* NaCl-type cerium monoxide: SCAN+rVV10 formation energy from the elements -3.17 eV/atom
* Au1 Cu5 Sn6 [P-3m1]: optB88-vdW formation energy from the elements 0.04 eV/atom
* Bi3 Mg4 [I-43d]: r²SCAN+SOC formation energy from the elements -0.21 eV/atom
* Cs1 Li1 Pb1 Se2 [C2/m]: PBEsol+D3 (remark: doubtful: it includes the strain energy of another functional's geometry) formation energy from the elements -0.91 eV/atom